When Tb2Fe2CSi2(010) surface [C2/m] (3.9 Å film) is calculated with PBEsol, the workfunction is 3.8 eV. When Sr3InO(10-10) surface [P6_3/mmc] (12.6 Å film) is calculated with r2SCAN, the workfunction is 3.2 eV. We ran r2SCAN+SOC on Sc2PdCu(110) surface [P4/mmm] (6.9 Å film) and found that its workfunction is 3.5 eV. When In3BiSe(100) surface [P2_1/m] (6.5 Å film) is calculated with HSE12, the workfunction is 4.2 eV. When Hf2CuGe(100) surface [P2_1/m] (9.9 Å film) is calculated with r2SCAN, the workfunction is 3.4 eV. We ran PBEsol on MgZrCo2(110) surface [Fm-3m] (8.6 Å film) and found that its workfunction is 4.1 eV. We ran PBEsol on NbWMo4(010) surface [Cmm2] (11.2 Å film) and found that its workfunction is 4.7 eV. We ran r2SCAN+SOC on Ta2NbP(010) surface [Cmcm] (14.4 Å film) and found that its workfunction is 4.4 eV. We ran HSE06 on MgHf4N5(001) surface [I4/m] (8.9 Å film) and found that its workfunction is 1.6 eV. We ran HISS on the (110) surface of MnFe2PtNi2 [P4mm] (3.7 Å film) (remark: not the ground state) and found that its workfunction is 4.3 eV. When a film, in (100) orientation, of TiIrAl2 (about 8 Å thick, with Si for the outermost Al) is calculated with HSE06, the workfunction is 4.2 eV. When Ta3Mo2(110) surface [I4/mmm] (6.8 Å film) is calculated with PBEsol, the workfunction is 4.7 eV. When IrPtGe2(001) surface [P2_1/m] (18.6 Å film) is calculated with PBEsol, the workfunction is 4.6 eV. We ran HISS on the (110) surface of CoAgCu4 [P4mm] (5.5 Å film) and found that its workfunction is 4.3 eV. When the (10-10) surface of Ti2TaRu6Al3 [P-3m1] (7.4 Å film) is calculated with vdW-DF2, the workfunction is 4.4 eV. When a Sb-for-Bi substitution in a sheet of MgZnBi (1 in 8) is calculated with r2SCAN+SOC (remark: doubtful), the workfunction is 4.0 eV. When YIrZn(100) surface [Cmcm] (4.1 Å film) is calculated with r2SCAN+SOC, the workfunction is 3.3 eV. When La3V2N6(101) surface [I4/mmm] (11.4 Å film) is calculated with r2SCAN, the workfunction is 3.0 eV. When YPd2Ga(100) surface [Pnma] (3.6 Å film) is calculated with r2SCAN, the workfunction is 4.2 eV. When Zr2TiGa2(101) surface [P4/mbm] (9.9 Å film) is calculated with PBEsol, the workfunction is 3.8 eV. When Ti3WAl2C2(11-20) surface [P3m1] (6.0 Å film) is calculated with r2SCAN+SOC, the workfunction is 3.5 eV. When the (10-10) surface of SrPd2Al [P63/mmc] (3.8 Å film) is calculated with PBEsol, the workfunction is 3.0 eV. When TaNb2W8(001) surface [C2/m] (13.7 Å film) is calculated with PBEsol, the workfunction is 4.0 eV. We ran HLE17 on a film, in (100) orientation, of Pt2Al (about 11 Å thick) and found that its workfunction is 5.3 eV. We ran r2SCAN on PtAg3(010) surface [C2/m] (7.1 Å film) and found that its workfunction is 4.4 eV. We ran r2SCAN+SOC on HfZr4Zn(110) surface [P4/mmm] (8.9 Å film) and found that its workfunction is 4.0 eV. We ran HSE06 on the (010) surface of CaMg5Sn6 [C2/m] (14.3 Å film) and found that its workfunction is 3.8 eV. When Mg3Y3IrZn2(10-10) surface [P-62m] (6.2 Å film) is calculated with optB88-vdW, the workfunction is 3.1 eV. We ran r2SCAN+SOC on the (100) surface of Y2PdGe2 [P4/mbm] (6.8 Å film) and found that its workfunction is 3.5 eV. We ran r2SCAN+D3(BJ)-ATM on Sc5Ru4In(110) surface [P4/mmm] (6.8 Å film) and found that its workfunction is 4.2 eV. When the (11-20) surface of TaNbC2 [R3m] (6.2 Å film) is calculated with HSE12s+SOC, the workfunction is 3.9 eV. We ran r2SCAN on the (101) surface of V5W4Cr [P4/mmm] (11.8 Å film) and found that its workfunction is 3.9 eV.